Simulation summary

Experiment gives Bi2O3 (P21/c) a density of 9.33 g/cm³ (296.45 K) and a cohesive energy of 1735.6 kJ/mol (298 K, standard enthalpy of atomisation). Within r2SCAN, monoclinic bismuth oxide is found to have a D_calc of 9.27 g cm⁻³, a decomposition energy (negative if stable) of -44 meV per atom and a cohesive energy of 3.90 eV atom⁻¹.
MgCdGe2As2P2 [C2] (light: sun, lifetime: 1, gap: HSE06, bands: semilocal) was studied in HSE06, with r²SCAN's spin-orbit correction, where its theoretical bandgap of the PV cell absorber equals 1.65 eV.
Within HSE06, tetragonal rubidium uranate [I4/mmm, tetragonal] is found to have a volume of 19.0 Å^3/atom.
Within r²SCAN+U, monoclinic Na2O6TcW [P21/c, monoclinic] is found to have an energy gain ΔE of the spin-spiral (SS) state vs. the lowest collinear state of 0.0 meV per magnetic atom, a spin-spiral rotation angle per unit length of 0 ° per nm, a deviation from collinearity of the nearest mutually rotated spins in the spin spiral of 0.00 deg and a share of the cost of twisting the spins removed by exchange frustration of 90 %.
orthorhombic LiMo4N8V2 [Cmcm, orthorhombic] (double counting: following, bands: r2scan, kelvin: 600) was studied in r²SCAN+DMFT at 600 K, paramagnetic, where its DMFT-calculated electronic gap of the paramagnet equals 0.0 eV, its largest long-lived local moment of the paramagnet along a single axis from dynamical mean-field theory equals 0.80 Bohr magnetons and its maximum instantaneous local moment along a single axis (DMFT) equals 1.80 Bohr magnetons.
Within r²SCAN+rVV10, tetragonal AuInTe2 [P42/mbc, tetragonal] is found to have a bulk modulus B of 29 GPa.
Within r²SCAN+rVV10, Ga2GeTe4 [P1] is found to have a volume of 31.9 Å^3/atom.
rhombohedral As2Se2Te [R-3m, rhombohedral] was studied in rev-vdW-DF2, where its volume equals 24.8 Å^3/atom.
tetragonal Cu2O2Zn [P41212, tetragonal] was studied in r2SCAN, where its D_calc equals 6.20 g cm⁻³, its decomposition energy (negative if stable) equals 59 meV per atom and its cohesive energy equals 3.89 eV atom⁻¹.
Within r²SCAN+DMFT at 600 K with a fixed double counting, NiRh4In3 [Im-3m] (double counting: fixed, bands: r2scan, kelvin: 600) is found to have a minimum of the magnetic-ion character at the VBM and at the CBM (DMFT, 0 if gapless or if the gap is set by a wide band) of 0.00 %.
Within r2SCAN, Co4Ni4Pd [Cmcm] is found to have a bulk modulus B of 216 GPa.
orthorhombic BaC2W [Cmce, orthorhombic] was studied in r²SCAN+rVV10, where its volume equals 19.8 Å^3/atom.
YMg3N3 [Pnma] was studied in r2SCAN, where its theoretical E_g (direct) equals 2.90 eV.
Within HSE06, orthorhombic GePtS3 [Pnma, orthorhombic] is found to have a theoretical energy gap of 0.60 eV.
The (110) surface of FrAu [Pm-3m] was studied in r2SCAN, where its surface formation energy equals 0.18 J m⁻².
Within r2SCAN, U4Co3Ni [Pmm2] is found to have a bulk modulus B of 152 GPa.
orthorhombic F6HgPb2 [Cmce, orthorhombic] was studied in r2SCAN, where its formation energy per atom equals -2.23 eV atom⁻¹.
Within r2SCAN, HoCr2Si2 [I4/mmm] (remark: 4f moments left out) is found to have a net magnetic moment μ of 0.00 Bohr magnetons per atom.
Within r2SCAN, tetragonal Ba4CaGe [P4/mmm, tetragonal] is found to have a D_calc of 3.68 g cm⁻³, a cohesive energy of 2.70 eV atom⁻¹ and an electronic density of states at the Fermi level N(E_F) of 0.58 per eV per atom.
monoclinic Ag2CoS3Zn [Cc, monoclinic] was studied in HSE06+D3, where its net magnetic moment μ equals 0.00 Bohr magnetons per atom.
monoclinic Ca2OSe [C2/m, monoclinic] was studied in r2SCAN, where its theoretical E_g (direct) equals 2.27 eV.
Within HSE06, CuFe3O6 [Ia-3] is found to have a formation energy per atom of -1.36 eV atom⁻¹.
The (110) surface plane of monoclinic Ag2Al2STe3 [C2, monoclinic] was studied in r²SCAN+rVV10, where its surface formation energy equals 0.45 J m⁻².
Co3Ni4B3 [P63mc] was studied in r2SCAN, where its formation energy per atom equals -0.19 eV atom⁻¹.
rhombohedral holmium oxychloride [R-3m, rhombohedral] was studied in r²SCAN+rVV10, where its D_calc equals 6.38 g cm⁻³ and its decomposition energy (negative if stable) equals -116 meV per atom.
orthorhombic In2PbS4 [Pnma, orthorhombic] was studied in derived from the RPA on formation and cohesion (on r²SCAN's orbitals), where its RPA formation energy per S atom equals -1.29 eV.
The (201) surface plane of tetragonal Cl6Cs4Mn [P4/mnc, tetragonal] was studied in r²SCAN+U+rVV10 (remark: perhaps lowered by a distortion), where its surface formation energy equals 0.26 J m⁻².
hexagonal Co3CrSc2 [P63/mmc, hexagonal] was studied in rev-vdW-DF2, where its net magnetic moment μ equals 0.00 Bohr magnetons per atom.
hexagonal strontium disilicide [P63mc, hexagonal] was studied in diffusion Monte Carlo on cohesion (with LDA's fixed nodes), where its E_coh (DMC) equals 3.88 eV atom⁻¹.
Mn3CuPo4 [P4/nmm] was studied in r²SCAN with spin-orbit coupling in second variation, where its orbital contribution μ_L to the moment of the most magnetic atom in r²SCAN equals 0.105 Bohr magnetons.
In the lab, Cr2B (phase not stated) shows a work function of 2.58 eV (298 K). The (312) surface plane of tetragonal dichromium boride (non-spin-polarized) was studied in r2SCAN, where its E_vac − E_F equals 4.59 eV.
trigonal CoGaS5Ta [P3m1, trigonal] was studied in r²SCAN+rVV10, where its formation energy per atom equals -0.82 eV atom⁻¹.